Calculated properties

monoclinic FeZn13 [C2/m] by r2SCAN+SOC → magnetic anisotropy constant 0.0035 MJ/m³, magnetic anisotropy energy 0.0043 meV per magnetic atom
monoclinic Li4Ba3Sn8 [C2/m], mobile electrons by HSE06+SOC → Seebeck coefficient at 300 K (doping 1e+19 per cm³) -37 μV/K, Seebeck coefficient at 300 K (doping 1e+21 per cm³) -8 μV/K
Ga2S3(010) on MgSiAs2(110) by r2SCAN+rVV10 → work of separation 0.41 J/m²
BaSrAuGeSi2 [Fmmm] by r2SCAN → field gradient Vzz (Au) 35.7 ×10²¹ V/m², field gradient's asymmetry (Au) 0.65, quadrupole coupling size (Au) 472 MHz, highest NQR line (Au) 252 MHz
orthorhombic Pd2Au2In3 [Cmmm], 197Au Mössbauer spectrum by r2SCAN → quadrupole splitting (Au) 1.24 mm/s, field gradient Vzz (Au) 10.5 ×10²¹ V/m², field gradient's asymmetry (Au) 0.86
tetragonal FeCo3Ir4 [I4/mmm] by r2SCAN+SOC → magnetic anisotropy constant 1.55 MJ/m³, magnetic anisotropy energy 0.25 meV per magnetic atom
α-Bi2O3, Bi_{i}, in the growth limit that most favours this defect by r2SCAN with HSE06 band edges → formation energy with Fermi level at valence band top (charge +2) 0.39 eV
Sr5Sn2As [I4/mcm] by r2SCAN → formation energy -0.87 eV per atom
rhombohedral Ba3Sc4O9 [R-3m], Fe_{Sc}, 6c site at fractional coordinates (0, 0, 0.28), growth optimized for forming this defect by r2SCAN with HSE06 band edges (remark: further charges may be stable) → formation energy with Fermi level at valence band top (charge +2) -2.03 eV, formation energy with Fermi level at valence band top (charge +1) -0.78 eV
FeV2O4 [Fd-3m] by PBE0 → magnetic moment 0.00 μB per atom; vs measured: saturation moment per atom 0.279 μB (spinel, 4.2 K)
tetragonal PrAsSe [P4/nmm] by r2SCAN → daylight through a 10 nm film 64 %
monoclinic NbSeBr3 [P2/c] by r2SCAN+SOC (remark: The undoped crystal's own electrons and holes change the coefficient by 10 μV/K or more up to 10¹⁹ per cm³ at 900 K, and the second set's often at heavier doping and lower temperature too. Those values hang on the gap, and on giving electrons and holes the same relaxation time. r2SCAN usually makes a gap too narrow. HSE06 gives these bands a gap of 1.68 eV) → undoped Seebeck coefficient (third, 600 K) 17 μV/K, undoped Seebeck coefficient (third, 900 K) 1 μV/K
CaRhIn4 [Pmma], electrons by HSE06+SOC → Seebeck coefficient at 600 K (doping 1e+18 per cm³) 2 μV/K, Seebeck coefficient at 600 K (doping 1e+19 per cm³) 2 μV/K, Seebeck coefficient at 600 K (doping 1e+20 per cm³) 2 μV/K
Im-3m Fe(111) on Fd-3m Si(111) by r2SCAN+rVV10 (remark: this method failed a lab check: work of separation) → work of separation 4.72 J/m²
NiPd2Pt2 [R-3m] by r2SCAN+SOC → magnetic anisotropy field 17 T
Ta4W3Ir [Pmmm] by r2SCAN → field gradient Vzz (Ir) 24.0 ×10²¹ V/m², field gradient's asymmetry (Ir) 0.11, quadrupole coupling size (Ir) 473 MHz, highest NQR line (Ir) 237 MHz
rhombohedral MgSc2HfS6 [R3] by r2SCAN → electron polaron mass 1.9 m_e, hole polaron mass 0.89 m_e
orthorhombic Ca2ZnO3 [Cmc2_1], Ca_{Zn}, in the growth limit that most favours this defect by r2SCAN with HSE06 band edges → formation energy with Fermi level at valence band top (charge 0) 0.49 eV
monoclinic KCrSnSe4 [Pm] by r2SCAN+SOC → orbital moments (spins along [1 0 0.03], Cr) -0.002 μB, orbital moments (spins along b, Cr) -0.005 μB
tetragonal Fe2NiAuN [P4/mmm] by r2SCAN+SOC → orbital moments (spins along [1 −1 0], Fe) 0.019 μB, orbital moments (spins along c, Fe) 0.032 μB
GeBi2Te4/PtS2 heterobilayer by r2SCAN+rVV10 with HSE06 band edges → electron barrier from the lower sheet into the upper -0.666 eV
tetragonal BaFe2CmO5 [P4/mmm] by r2SCAN+U shifted to the HSE06 gap → direct absorption at 589 nm 25 per μm
cubic HfFePtAl [F-43m] by r2SCAN+SOC → orbital moments (spins along c, Fe) 0.030 μB, orbital moments (spins along a, Fe) 0.030 μB, orbital moments (spins along a, Pt) 0.008 μB
monoclinic Ca2GaIrO6 [P2_1/c] by r2SCAN → field gradient Vzz (Ir) 22.0 ×10²¹ V/m², field gradient's asymmetry (Ir) 0.19, quadrupole coupling size (Ir) 434 MHz, highest NQR line (Ir) 218 MHz